Simulation summary

When Pd4Cd2Ag3 [Immm, no. 71] is calculated with MS-PBEl (remark: doubtful: it includes the strain energy of another functional's geometry), the E_mix (ref. Pd4Ag5 and Pd4Cd5, both I4/mmm) is -33.42 meV per atom.